tungsten trioxide (WO3) (No. 14), Ba replacing W (BaW) by DFT-HSE06 -> minimum Ba–O interatomic distance in charge state 0 2.42 Å, off-centre displacement of the Ba atom at charge 0 0.98 Å, minimum Ba–O interatomic distance in charge state -2 2.41 Å, off-centre displacement of the Ba atom at charge -2 0.63 Å, minimum Ba–O interatomic distance in charge state -4 2.35 Å, off-centre displacement of the Ba atom at charge -4 0.52 Å